| Compound | Case | Functional | Remark | Result |
|---|---|---|---|---|
| migration of the F atom deeper into IrSi at its Si-terminated (011) surface | axis order b < a < c, weakest-bound atom of the adsorbed F layer, 5.1 nm⁻² or 4 per cell, with the others on the surface, most stable surface site to most stable site (depth ≤ 2.15 Å) | BEEF-vdW + harmonic transition-state theory on rescaled rev-vdW-DF2 geometries and vibrations | not checked against measurements; a lower route may have been missed | base-10 logarithm of the rate constant in s⁻¹ at 200 °C -46.0; base-10 logarithm of the rate constant in s⁻¹ at 300 °C -35.9; base-10 logarithm of the rate constant in s⁻¹ at 400 °C -28.7 |
| B out-diffusion at the Mo(111) surface | B areal density 1.9 nm⁻², from the energetically preferred site 2.15–4.3 Å below the surface to that in the top 2.15 Å | RPBE + harmonic transition-state theory on rescaled rev-vdW-DF2 geometries and vibrations | not checked against measurements | base-10 logarithm of the rate constant in s⁻¹ at 200 °C -2.6; base-10 logarithm of the rate constant in s⁻¹ at 300 °C 0.1; base-10 logarithm of the rate constant in s⁻¹ at 400 °C 2.1 |
| outward diffusion of C at the ferromagnetic Ni(111) surface | 2.1 C atoms/nm², from its most stable site 2.15 to 4.3 Å deep to that up to 2.15 Å deep | BEEF-vdW + harmonic transition-state theory on rescaled rev-vdW-DF2 geometries and vibrations | the same calculation in rev-vdW-DF2 missed its lab check | base-10 logarithm of the rate constant in s⁻¹ at 200 °C -6.3; base-10 logarithm of the rate constant in s⁻¹ at 300 °C -2.9; base-10 logarithm of the rate constant in s⁻¹ at 400 °C -0.5 |
| outward diffusion of O at the Si-terminated PtSi(011) surface | axes b < a < c, 1.3 O atoms/nm², from its most stable site 2.37 to 4.73 Å deep to that up to 2.37 Å deep | r2SCAN+rVV10 + harmonic transition-state theory on rescaled rev-vdW-DF2 geometries and vibrations | not checked against measurements | base-10 logarithm of the rate constant in s⁻¹ at 200 °C 4.4; base-10 logarithm of the rate constant in s⁻¹ at 300 °C 5.9; base-10 logarithm of the rate constant in s⁻¹ at 400 °C 6.9 |
| N penetration into TiSi(210) (Si/Ti termination) | axes b < c < a, the most weakly bound atom of an adsorbed layer of 10.3 N atoms/nm² (10 per cell), with the others left on the surface, from its most stable site up to 2.15 Å deep to that 2.15 to 4.3 Å deep | RPBE + harmonic transition-state theory on rescaled rev-vdW-DF2 geometries and vibrations | not checked against measurements; the layer reconstructs the surface, and other reconstructions may be lower | base-10 logarithm of the rate constant in s⁻¹ at 200 °C -6.4; base-10 logarithm of the rate constant in s⁻¹ at 300 °C -3.0; base-10 logarithm of the rate constant in s⁻¹ at 400 °C -0.6 |
| amorphous organosilicate dielectric (SiCOH) averaging 0.33 methyl groups per silicon atom (simulated as Si₃₀C₁₀O₅₅H₃₀) | reaction Si-O + CH3OH → Si-OCH3 + H-O of one molecule with one Si-O bond, for one representative 1.64 Å Si–O bond, attacked Si coordinated by 3 O and 1 C, leaving O by 2 Si, Si–O–Si angle 132° | transition-state theory on r2SCAN+rVV10 | not checked against measurements; the glass is a bond-switching model; may be several orders of magnitude too high; no tunnelling or back reaction | base-10 logarithm of the unimolecular rate constant in s⁻¹ for reaction of the pre-reactive complex at 25 °C -14.9; base-10 logarithm of the per-bond reaction rate in s⁻¹ under equilibrium with the gas phase (p = 1 bar, T = 25 °C) -15.4 |
| P penetration into NiSi(111) (Ni/Si termination) | b<a<c, 1.3 P/nm², from the preferred site on the surface down to the preferred site no deeper than 2.15 Å | BEEF-vdW + harmonic transition-state theory on rescaled rev-vdW-DF2 geometries and vibrations | not checked against measurements; the saddle leads to a state with a displaced host atom | base-10 logarithm of the rate constant in s⁻¹ at 200 °C -22.3; base-10 logarithm of the rate constant in s⁻¹ at 300 °C -16.3; base-10 logarithm of the rate constant in s⁻¹ at 400 °C -12.0 |
| outward diffusive transport of O at the mixed Al–Ru termination of RuAl(110) | O coverage 5.3 atoms/nm² (4 per cell), most weakly bound atom moving from its most stable subsurface site (depth ≤ 2.15 Å) to its most stable surface site, the rest staying adsorbed | rev-vdW-DF2 + harmonic transition-state theory | not checked against measurements | base-10 logarithm of the rate constant in s⁻¹ at 200 °C 12.3; base-10 logarithm of the rate constant in s⁻¹ at 300 °C 12.4; base-10 logarithm of the rate constant in s⁻¹ at 400 °C 12.5 |
| inward diffusion of H at the Si-terminated MnP-type RhSi(011) surface | axes b < a < c, the most weakly bound atom of an adsorbed layer of 10.1 H atoms/nm² (8 per cell), with the others left on the surface, from its most stable site up to 2.15 Å deep to that 2.15 to 4.3 Å deep, no tunneling | BEEF-vdW + harmonic transition-state theory on rescaled rev-vdW-DF2 geometries and vibrations | not checked against measurements | base-10 logarithm of the rate constant in s⁻¹ at 200 °C 7.8; base-10 logarithm of the rate constant in s⁻¹ at 300 °C 8.8; base-10 logarithm of the rate constant in s⁻¹ at 400 °C 9.4 |
| outward diffusion of F at the Al-terminated NiAl(100) surface | the most weakly bound atom of an adsorbed layer of 4.5 F atoms/nm² (3 per cell), with the others left on the surface, from its most stable site up to 2.15 Å deep to that on the surface | RPBE + harmonic transition-state theory on rescaled rev-vdW-DF2 geometries and vibrations | not checked against measurements; metastable, as a structure with another adatom moved lies lower; a lower minimum on the inner side makes the barrier from there higher; the saddle leads to a state with another adatom moved | base-10 logarithm of the rate constant in s⁻¹ at 200 °C 4.6; base-10 logarithm of the rate constant in s⁻¹ at 300 °C 6.1; base-10 logarithm of the rate constant in s⁻¹ at 400 °C 7.1 |
| outward diffusion of N at the Ru(10-11) surface | 1.5 N atoms/nm², from its most stable site 2.15 to 4.3 Å deep to that up to 2.15 Å deep | rev-vdW-DF2 + harmonic transition-state theory | this method missed its lab check | base-10 logarithm of the rate constant in s⁻¹ at 200 °C 0.0; base-10 logarithm of the rate constant in s⁻¹ at 300 °C 2.2; base-10 logarithm of the rate constant in s⁻¹ at 400 °C 3.8 |
| migration of the O atom deeper into Rh at its (111) surface | 14.2 O/nm² adlayer (8/cell), weakest-bound atom, subsurface ≤ 2.15 Å deep → 2.15–4.3 Å deep, most stable site of each range, rest on the surface | BEEF-vdW + harmonic transition-state theory on rescaled rev-vdW-DF2 geometries and vibrations | not checked against measurements | base-10 logarithm of the rate constant in s⁻¹ at 200 °C -3.2; base-10 logarithm of the rate constant in s⁻¹ at 300 °C -0.4; base-10 logarithm of the rate constant in s⁻¹ at 400 °C 1.7 |
| O in-diffusion at the Si-terminated (10-11) surface of hexagonal MoSi₂ | 1.4 × 10¹⁴ O atoms/cm², from the preferred adsorption site to the preferred site up to 2.15 Å below the surface | rev-vdW-DF2 + harmonic transition-state theory | not checked against measurements; the saddle leads to a state with a displaced host atom | base-10 logarithm of the rate constant in s⁻¹ at 200 °C -12.9; base-10 logarithm of the rate constant in s⁻¹ at 300 °C -8.4; base-10 logarithm of the rate constant in s⁻¹ at 400 °C -5.2 |
| outward diffusive transport of N at the mixed Si–Ti termination of Ti₅Si₃(0001) | nitrogen at 2.1 atoms/nm², resurfacing from the most favorable site at most 2.15 Å deep to the most favorable surface site | r2SCAN+rVV10 + harmonic transition-state theory on rescaled rev-vdW-DF2 geometries and vibrations | not checked against measurements; the slab may have a lower magnetic state | base-10 logarithm of the rate constant in s⁻¹ at 200 °C -11.7; base-10 logarithm of the rate constant in s⁻¹ at 300 °C -7.4; base-10 logarithm of the rate constant in s⁻¹ at 400 °C -4.3 |
| outward diffusive transport of O at the mixed Al–Rh termination of RhAl(110) | O areal density 1.3 nm⁻², from the energetically preferred site 2.15–4.3 Å below the surface to that in the top 2.15 Å | rev-vdW-DF2 + harmonic transition-state theory | not checked against measurements | base-10 logarithm of the rate constant in s⁻¹ at 200 °C 10.4; base-10 logarithm of the rate constant in s⁻¹ at 300 °C 10.9; base-10 logarithm of the rate constant in s⁻¹ at 400 °C 11.2 |
| inward diffusion of S at the Ti(0001) surface | 1.9 S atoms/nm², from its most stable site up to 2.15 Å deep to that 2.15 to 4.3 Å deep | r2SCAN+rVV10 + harmonic transition-state theory on rescaled rev-vdW-DF2 geometries and vibrations | not checked against measurements; magnetic, but relaxed without spin | base-10 logarithm of the rate constant in s⁻¹ at 200 °C -4.1; base-10 logarithm of the rate constant in s⁻¹ at 300 °C -1.2; base-10 logarithm of the rate constant in s⁻¹ at 400 °C 0.9 |